Calculated properties

hydrogenated amorphous SiC with 42 atomic percent hydrogen (simulated as Si40C44H60), reaction Si-CH3 + HCl → Si-Cl + CH4 of one molecule with one Si-CH3 bond, at one 1.89 Å bond picked for a low product, with the attacked Si bonded to 4 C, and the leaving C to 3 H and 1 Si at angles of 104°, 109° and 122° to the bond, before the molecule comes
functional: r²SCAN+rVV10
remark: the glass is a bond-switching model
q_Bader(attacked Si): 2.79 e
QTAIM charge of the leaving C atom: -0.72 e

organosilica glass (SiCOH) with Si:CH3 = 3:2 (model composition Si27C18O45H54), reaction Si-CH3 + HBr → Si-Br + CH4 of one molecule with one Si-CH3 bond, pre-reactive complex, single site picked for low TS energy, d(Si–C) = 1.85 Å, attacked Si coordination 3 O + 1 C, leaving C coordination 3 H + 1 Si, angles to the bond at C = 110°, 111°, 112°
functional: r²SCAN+rVV10
remark: the glass is a bond-switching model
q_Bader(attacked Si): 3.15 e
QTAIM charge of the leaving C atom: -0.73 e
Bader effective charge of the Br atom originating from the molecule: -0.22 e
QTAIM charge of the transferred H atom: 0.22 e

amorphous hydrogenated silicon carbonitride (a-SiCN:H) containing 39 at.% hydrogen (Si36N22C28H54 model), reaction Si-C + HF → Si-F + H-C of one molecule with one Si-C bond, at one 1.85 Å bond picked as typical, with the attacked Si bonded to 1 H, 1 N and 2 C, and the leaving C to 1 H and 3 Si at angles of 106°, 110° and 116° to the bond, with the molecule beside it, before it reacts
functional: r²SCAN+rVV10
remark: the glass is a bond-switching model
q_Bader(attacked Si): 2.83 e
QTAIM charge of the leaving C atom: -2.10 e
Bader effective charge of the F atom originating from the molecule: -0.80 e
QTAIM charge of the transferred H atom: 0.70 e

amorphous hydrogenated silicon with 10 at.% hydrogen content (simulated as H12Si108), reaction Si-Si + NH3 → Si-NH2 + H-Si of one molecule with one Si-Si bond, at one 2.37 Å bond picked as typical, with the attacked Si bonded to 4 Si, and the leaving Si to 4 Si at angles of 90°, 96° and 116° to the bond, at the transition state
functional: r²SCAN+rVV10
remark: a learned potential made the glass; the highest of 2 saddles
q_Bader(attacked Si): 0.62 e
QTAIM charge of the leaving Si atom: -0.26 e
Bader effective charge of the N atom originating from the molecule: -1.45 e
QTAIM charge of the transferred H atom: 0.41 e

organosilicate glass (SiCOH) with CH3/Si = 1/3 (Si30C10O55H30 model), reaction Si-CH3 + HCl → Si-Cl + CH4 of one molecule with one Si-CH3 bond, at the saddle point for one representative bond, initial d(Si–C) = 1.83 Å, attacked Si bound to 3 O + 1 C, leaving C to 3 H + 1 Si, initial angles to the bond at C = 110°, 110°, 112°
functional: r²SCAN+rVV10
remark: the glass is a bond-switching model
q_Bader(attacked Si): 3.16 e
QTAIM charge of the leaving C atom: -0.57 e
Bader effective charge of the Cl atom originating from the molecule: -0.66 e
QTAIM charge of the transferred H atom: 0.16 e

a-SiO2 with OH:Si = 1:6 (Si36O75H6 cell), reaction Si-O + NH3 → Si-NH2 + H-O of one molecule with one Si-O bond, at the saddle point, for one site chosen for a low-lying TS (bond length 1.64 Å, attacked Si neighbors: 4 O, leaving O neighbors: 2 Si, Si–O–Si angle: 120°)
functional: r²SCAN+rVV10
remark: the glass is a bond-switching model
q_Bader(attacked Si): 3.23 e
QTAIM charge of the leaving O atom: -1.55 e
Bader effective charge of the N atom originating from the molecule: -1.55 e
QTAIM charge of the transferred H atom: 0.58 e

amorphous Hf2Si2O5N2 network, reaction Si-N + HF → Si-F + H-N of one molecule with one Si-N bond, at one 1.7 Å bond picked as typical, with the attacked Si bonded to 2 O and 2 N, and the leaving N to 3 Si at angles of 122° and 123° to the bond, before the molecule comes
functional: r²SCAN+rVV10
remark: a learned potential made the glass
q_Bader(attacked Si): 3.18 e
QTAIM charge of the leaving N atom: -2.33 e

amorphous Si2N2O network, reaction Si-O + HF → Si-F + H-O of one molecule with one Si-O bond, precursor complex at one typical site, r(Si–O) = 1.64 Å, first shell of attacked Si: 1 O + 3 N, of leaving O: 2 Si, θ(Si–O–Si) = 114°
functional: r²SCAN+rVV10
remark: a learned potential made the glass
q_Bader(attacked Si): 3.15 e
QTAIM charge of the leaving O atom: -1.63 e
Bader effective charge of the F atom originating from the molecule: -0.81 e
QTAIM charge of the transferred H atom: 0.75 e

organosilicate glass (SiCOH) with CH2 as a quarter of its bridges (modelled as Si32C16O48H32), reaction Si-C + H2O → Si-OH + H-C of one molecule with one Si-C bond, at one 1.86 Å bond picked as typical, with the attacked Si bonded to 3 O and 1 C, and the leaving C to 2 H and 2 Si at angles of 106°, 109° and 117° to the bond, at the transition state
functional: r²SCAN+rVV10
remark: the glass is a bond-switching model
q_Bader(attacked Si): 3.20 e
QTAIM charge of the leaving C atom: -1.32 e
Bader effective charge of the O atom originating from the molecule: -1.34 e
QTAIM charge of the transferred H atom: 0.45 e

amorphous Si4O5N2 network, reaction Si-O + H2O → Si-OH + H-O of one molecule with one Si-O bond, state: product, site: one bond picked for low ETS, r = 1.64 Å, attacked Si coordination: 3 O + 1 N, leaving O coordination: 2 Si at 94° to the bond
functional: r²SCAN+rVV10
remark: a learned potential made the glass
q_Bader(attacked Si): 3.21 e
QTAIM charge of the leaving O atom: -1.48 e
Bader effective charge of the O atom originating from the molecule: -1.46 e
QTAIM charge of the transferred H atom: 0.66 e

amorphous SiN:H network in which H makes up 20% of the atoms (Si44N62H26 cell), reaction Si-H + NH3 → Si-NH2 + H2 of one molecule with one Si-H bond, at one 1.46 Å bond picked as typical, with the attacked Si bonded to 1 H and 3 N, and the leaving H to 1 Si, in the product
functional: r²SCAN+rVV10
remark: the glass is a bond-switching model
q_Bader(attacked Si): 3.08 e
Bader effective charge of the N atom originating from the molecule: -1.72 e

amorphous SiO2 network, reaction Si-O + NH3 → Si-NH2 + H-O of one molecule with one Si-O bond, at a representative 1.63 Å Si–O bond, attacked Si coordinated by 4 O, leaving O by 2 Si, Si–O–Si angle 125°, before adsorption of the molecule
functional: r²SCAN+rVV10
remark: a learned potential made the glass
q_Bader(attacked Si): 3.27 e
QTAIM charge of the leaving O atom: -1.63 e

Si28B6P4O75 model of BPSG with three B and two P for every 14 Si, reaction Si-O + HF → Si-F + H-O of one molecule with one Si-O bond, in the product structure for one 1.6 Å bond of the attacked SiO4 unit, selected for low transition-state energy, the leaving O bridging 2 Si at an angle of 138°
functional: r²SCAN+rVV10
remark: the glass is a bond-switching model
q_Bader(attacked Si): 3.26 e
QTAIM charge of the leaving O atom: -1.49 e
Bader effective charge of the F atom originating from the molecule: -0.85 e
QTAIM charge of the transferred H atom: 0.69 e

methyl-terminated OSG (SiCOH) with Me/Si = 1.0 (Si22C22O33H66 cell), reaction Si-O + H2 → Si-H + H-O of one molecule with one Si-O bond, at one 1.63 Å bond picked for a low transition state, with the attacked Si bonded to 3 O and 1 C, and the leaving O to 2 Si at an angle of 132° to the bond, before the molecule comes
functional: r²SCAN+rVV10
remark: the glass is a bond-switching model
q_Bader(attacked Si): 3.16 e
QTAIM charge of the leaving O atom: -1.64 e

a-SiO_x with x = 1.5 (simulation cell: Si44O66), reaction Si-Si + NH3 → Si-NH2 + H-Si of one molecule with one Si-Si bond, at one 2.29 Å bond picked as typical, with the attacked Si bonded to 2 O and 2 Si, and the leaving Si to 1 O and 3 Si at angles of 101°, 104° and 110° to the bond, before the molecule comes
functional: r²SCAN+rVV10
remark: the glass is a bond-switching model
q_Bader(attacked Si): 1.43 e
QTAIM charge of the leaving Si atom: 1.27 e

amorphous SiOCN with 11% H (modelled as Si40O40N18C10H14), reaction Si-N + H2O → Si-OH + H-N of one molecule with one Si-N bond, at one 1.73 Å bond picked for a low transition state, with the attacked Si bonded to 2 O, 1 N and 1 C, and the leaving N to 3 Si at angles of 107° and 135° to the bond, at the transition state
functional: r²SCAN+rVV10
remark: the glass is a bond-switching model; the attacked bond doesn't fully break
q_Bader(attacked Si): 3.09 e
QTAIM charge of the leaving N atom: -2.03 e
Bader effective charge of the O atom originating from the molecule: -1.42 e
QTAIM charge of the transferred H atom: 0.48 e

amorphous hydrogenated silicon carbonitride (a-SiCN:H) containing 21 at.% hydrogen (Si46N32C26H28 model), reaction Si-C + H2O → Si-OH + H-C of one molecule with one Si-C bond, in the activated complex, from one site chosen for its low-lying saddle point, scissile bond 1.92 Å, target Si with a first shell of 2 N and 2 C, leaving C with 1 H and 3 Si at 84°, 111° and 113° to the scissile bond
functional: r²SCAN+rVV10
remark: the glass is a bond-switching model; other bonds change too; the highest of 2 saddles; a higher saddle may lie on the way
q_Bader(attacked Si): 3.00 e
QTAIM charge of the leaving C atom: -1.99 e
Bader effective charge of the O atom originating from the molecule: -1.49 e
QTAIM charge of the transferred H atom: 0.63 e

amorphous silicon oxyfluoride (SiOF) whose F atomic fraction is 7% (represented by Si36F8O68), reaction Si-F + HCl → Si-Cl + HF of one molecule with one Si-F bond, at one 1.58 Å bond picked for a low transition state, with the attacked Si bonded to F at 1.58, O at 1.60, O at 1.61 and O at 1.61 Å, and the leaving F to 1 Si, with the molecule beside it, before it reacts
functional: r²SCAN+rVV10
remark: the glass is a bond-switching model
q_Bader(attacked Si): 3.28 e
QTAIM charge of the leaving F atom: -0.85 e
Bader effective charge of the Cl atom originating from the molecule: -0.34 e
QTAIM charge of the transferred H atom: 0.36 e

hydrogen-free a-SiOC containing 9 at.% carbon (Si42C10O64 cell), reaction Si-O + H2 → Si-H + H-O of one molecule with one Si-O bond, in the product structure for one 1.67 Å bond of the attacked SiO4 unit, selected for low transition-state energy, the leaving O bridging 2 Si at an angle of 158°
functional: r²SCAN+rVV10
remark: the glass is a bond-switching model
q_Bader(attacked Si): 3.13 e
QTAIM charge of the leaving O atom: -1.47 e
Bader charge on the attacking H atom of the molecule: -0.66 e
QTAIM charge of the transferred H atom: 0.65 e